| Crystal | Symmetry | System | Functional | Remark | Result |
|---|---|---|---|---|---|
| Mg₄GeSi | R3̄m, rhombohedral | - | r2SCAN+rVV10 | - | net magnetic moment μ 0.00 μ_B/atom |
| MnUO₄ (manganese monouranate) | Imma, orthorhombic | - | r2SCAN+U, with HSE06's ε∞ | - | highest optical phonon frequency for q → 0 including the nonanalytic term 775 cm⁻¹; Δn(0) 1.31 |
| Sr₂CdO₂Cl₂ | C2/m, monoclinic | - | HSEsol | without LO-TO splitting | highest Γ-point phonon frequency 597 cm⁻¹ |
| La3Mg7In4 | C2/m | (201) surface | r2SCAN+rVV10 | - | WF 3.17 eV |
| BaCaTi₂O₆ | Amm2, orthorhombic | - | hybrid DFT (HSE06) | - | calculated smallest direct band-gap energy Eg,dir 4.52 eV; calculated E_gap with SO coupling 3.73 eV; ρ_calc 4.80 g/cm^3; ΔE vs. competing phases 22 meV per atom |
| KTl₂MoF₆(111) surface | Fm3̄m, cubic | - | r2SCAN+U | perhaps lowered by a distortion | specific surface energy 0.28 J/m^2 |
| HgSiN₂(210) surface | Pna2₁, orthorhombic | - | DFT (r2SCAN) | may be polar | specific surface energy 1.41 J/m^2 |
| Sr2CuO2Cl | R-3m | - | TASK | - | calculated energy difference ΔEg between the smallest direct and fundamental band gaps in TASK 0.00 eV |
| Fe₅Ir₄ | I4/mmm, tetragonal | - | DFT (r2SCAN) | - | site magnetic moment (max.) 3.11 μB; magnetization 0.00 T; magnitude of the spin polarization at the Fermi level 0.00 %; min(E_non-FM) − EFM -35 meV per magnetic atom |
| MgAg₆Cd(211) surface | Pmm2, orthorhombic | - | DFT (r2SCAN) | - | specific surface energy 0.97 J/m^2 |
| K₄ZnBi₂(110) surface | C222₁, orthorhombic | - | r2SCAN+rVV10 | - | specific surface energy 0.31 J/m^2 |
| ottemannite Sn2S3 | Pnma | temperature: 300, bands: hse06, carriers: electrons, doping: 19 | strained cells' stresses (r2SCAN+rVV10) | - | longitudinal elastic constant supplied to AMSET 56 GPa |